Computed values

Compound & Symmetry & Functional & g(E$_F$) [per eV per atom] \\
\hline
Y2Pt6CuB & R-3m & DFT-r2SCAN & 0.39 \\
BaIn$_3$Mg$_9$ & C2/m & DFT-r2SCAN & 0.34 \\
niobium ditelluride & P6$_3$/mmc & r2SCAN+rVV10 & 0.31 \\
SrMg2ZnSn & I4mm & DFT-r2SCAN & 0.34 \\
MgZrSb2 & Imm2 & r2SCAN+rVV10 & 0.22 \\
SrNiPdAs2 & I4/mmm & DFT-r2SCAN & 0.45 \\
Ca2FeB10 & Pbam & DFT-r2SCAN & 0.032 \\
Nb$_5$PdTa$_4$ & P4/mmm & DFT-r2SCAN & 1.07 \\
Cs2RbP2 & C2/c & r2SCAN+rVV10 & 0.16 \\
Ge$_3$PSc$_8$Te$_4$ & R$\bar{3}$m & DFT-r2SCAN & 0.21 \\
Ba$_4$InSr & P4/mmm & DFT-r2SCAN & 0.44 \\
Ba$_2$LaO$_6$Te & I4/m & DFT-r2SCAN & 0.26 \\